DFT results

- isolated Mo adatom on Ta(110) whose top layer contains Ga at a fraction of 1/4: r2SCAN+rVV10 (remark: the added element's arrangement is assumed) shortest distance to an Ta atom at the transition state of the lowest-barrier hop 2.41 Å, adatom z coordinate at the saddle point of the easiest hop, with the clean surface's topmost atom at z = 0 1.78 Å, Bader charge in the transition state (TS) of the easiest hop -0.34 e, abs(μ$_{spin}$) on the adatom (Hirshfeld, easiest-hop saddle) 1.00 μ_B